DFT results

Q: What does transition-state theory on ωB97M-V//r²SCAN+rVV10 give for the reaction N-H* + HfCl4 → N-HfCl3* + HCl on β-Si₃N₄(0001) (surface groups per nm²: 6.0 Si-H, 6.0 NH) (in-plane cell area 1.50 nm², pressure of the gas 10 Pa) (remark: r2SCAN+rVV10 missed its lab check on sticking probabilities; a lower path may exist; with estimated vibrations)?
A: The log10(r_net / s⁻¹) per site at 150 °C, competing reactions neglected is -20.5, the log10(r_net / s⁻¹) per site at 250 °C, competing reactions neglected is -16.8, the log10(r_net / s⁻¹) per site at 350 °C, competing reactions neglected is -14.3 and the log10(r_net / s⁻¹) per site at 450 °C, competing reactions neglected is -12.4.

Task: estimate the transition-state theory on optB88-vdW//r²SCAN+rVV10 result for the reaction OH* + EtSH → SEt* + H2O (EtSH = ethanethiol) on amorphous SiO₂ film surface with an areal OH density of 4.1/nm² (in-plane cell area 1.45 nm², pressure of the gas 10 Pa) (remark: r2SCAN+rVV10 missed its lab check on sticking probabilities; one patch of a glass that a learned potential made; the slab has a lower form).
Answer: log10(r_net / s⁻¹) per site at 150 °C, competing reactions neglected -11.4, log10(r_net / s⁻¹) per site at 250 °C, competing reactions neglected -9.3, log10(r_net / s⁻¹) per site at 350 °C, competing reactions neglected -7.9 and log10(r_net / s⁻¹) per site at 450 °C, competing reactions neglected -6.8

Task: estimate the transition-state theory on r²SCAN+rVV10 result for the reaction O-H* + Ru(cymene)(chd) → O-Ru(cymene)(chd·H)* (Ru(cymene)(chd) = (1,3-cyclohexadiene)(p-cymene)ruthenium) on amorphous HfO₂ film surface with an areal OH density of 6.7/nm² (in-plane cell area 1.19 nm², pressure of the gas 10 Pa) (remark: this method missed its lab check on sticking probabilities; a lower path may exist; one patch of a glass that a learned potential made; the product can fall back, so it assumes a further step that takes 1 s).
Answer: log10(r_net / s⁻¹) per site at 150 °C, competing reactions neglected -6.2, log10(r_net / s⁻¹) per site at 250 °C, competing reactions neglected -6.9, log10(r_net / s⁻¹) per site at 350 °C, competing reactions neglected -8.4 and log10(r_net / s⁻¹) per site at 450 °C, competing reactions neglected -9.5

Task: estimate the transition-state theory on rev-vdW-DF2//r²SCAN+rVV10 result for the reaction SiH2(NEt2)2 → SiH2(NEt2)* + NEt2* (SiH2(NEt2)2 = bis(diethylamino)silane) at a full inhibitor layer of (dimethylamino)trimethylsilane (bound by SiMe3(NMe2) → SiC5H14N* + ½ H2; 2.0 per nm²) on W(110) (clean surface) (in-plane cell area 1.48 nm², pressure of the gas 10 Pa) (remark: not checked against measurements; from a constrained structure, not a true saddle; other bonds change too; the inhibitors move aside, over an unknown barrier; the top may be a constrained point on the way into the layer; with estimated vibrations).
Answer: log10(r_net / s⁻¹) per site at 150 °C, competing reactions neglected -5.2, log10(r_net / s⁻¹) per site at 250 °C, competing reactions neglected -4.8 and log10(r_net / s⁻¹) per site at 350 °C, competing reactions neglected -5.6